WC run on monoclinic CdSrBaB2O6 in #8 (remark: doubtful: it includes the strain energy of another functional's geometry) finished: alloy formation enthalpy from the C2/m parent compounds Ba2CdB2O6 and Sr2CdB2O6 = 8.985 meV per atom